DFT results

LDA gives CdTi2Si [R-3m] a volume of 17.4 Å³/atom. r2SCAN+D3(BJ) predicts that ClH2I3LuY [P3m1] (periodic 1/1 multilayer) has a me* of 1.05 mₑ. r²SCAN gives GdKSSe [P2/m] a largest single-site spin moment (m_max) of 6.769 μB. GGA-PBEsol predicts that Pt4NiCu3 [P4/mmm] has a volume of 13.2 Å³/atom. PET-OMat-S (machine-learned potential) gives Hf4RuRh3 [Amm2] a shear modulus (VRH average) of 62.01 GPa, a Young's modulus E in the Hill approximation of 166.7 GPa, a highest phonon frequency at q = 0 for the cell used in the calculation of 191.9 cm^-1, a VRH Poisson's ratio of 0.344, a longitudinal sound speed in the polycrystalline material of 4.448 km/s and a transverse acoustic velocity vT in polycrystalline form of 2.168 km/s. GGA-PBEsol gives Ti4Zn2ON [Amm2] (1 + 1 superlattice) a calculated E_gap of 0.00 eV. SevenNet-0+D3(BJ) (machine-learned potential) gives HNbSe2 [R3m] a C44 of 10.36 GPa, a highest phonon frequency at q = 0 for the cell used in the calculation of 791.3 cm^-1 and a VRH Poisson's ratio of 0.376. rVV10 predicts that a sheet of Ni3GaTe2 (two layers, turned 180°, Te over Ni) has an average DOS within approximately ±0.2 eV of the Fermi level of 0.681 states/eV per atom and a binding energy per unit area between the two layers of 0.464 J/m². PET-MAD-S 1.6 (machine-learned potential) gives ordered Hg0.5Zn0.25Cd0.25S [Pm] (periodic 2/2 multilayer) a volume of 24.1 Å³/atom. AM05 gives As2CCsK [C2/m] (periodic 2/2 multilayer) a harmonic average of the effective mass of holes over crystal directions of 1.095 mₑ. MACE-MPA-0 (machine-learned potential) gives MgCu2SnSe4 [P-42m] an incompressibility of 51 GPa. GGA-PBEsol gives BiRu [Pnma] a volume of 20.1 Å³/atom. GGA-PBEsol gives B3C2ErGd [Amm2] (periodic 1/1 multilayer) a formation enthalpy of -0.51 eV atom⁻¹. GGA-PBEsol gives tetragonal Mo2B [I4/mcm] a formation enthalpy of -0.36 eV atom⁻¹. In the lab, it shows a formation enthalpy of -106.8 kJ/mol, or -0.369 eV/atom (tetragonal). PET-MAD-S 1.6 (machine-learned potential) gives In4Ir [Fmmm] a formation enthalpy of -0.18 eV atom⁻¹. HSE06 gives Co2InMg [P4/mmm] an average DOS within approximately ±0.4 eV of the Fermi level of 0.318 states/eV per atom. rSCAN gives CoMo4NiRh2 [Pmm2] (periodic 1/1 multilayer) (remark: doubtful: it includes the strain energy of another functional's geometry) a formation enthalpy of -0.05 eV atom⁻¹. GGA-PBEsol gives CuLiS3Si [P1] (periodic 2/2 multilayer) a harmonic average of the effective mass of holes over crystal directions of 0.855 mₑ. PET-MAD-S 1.6 (machine-learned potential) predicts that Pt2Sb2Sr [P4/nmm] has a volume of 23.4 Å³/atom. rev-vdW-DF2 gives CdGeSSeSn2Te2 [Pm] (periodic 1/1 multilayer) an average DOS within approximately ±0.4 eV of the Fermi level of 0.194 states/eV per atom. GGA-PBEsol gives ordered AgZn0.5Cd0.5In0.5Ga0.5 [Pm] (periodic 1/1 multilayer) an average DOS within approximately ±0.4 eV of the Fermi level of 0.313 states/eV per atom. HSE06 gives AlNi2Sn2 [P-3m1] a formation enthalpy of -0.26 eV atom⁻¹. HSE12 gives MnCrB2 [P2/c] (2 + 2 superlattice) a calculated E_gap of 0.00 eV. HSE06 gives hcp In [P63/mmc] an average DOS within approximately ±0.4 eV of the Fermi level of 0.420 states/eV per atom.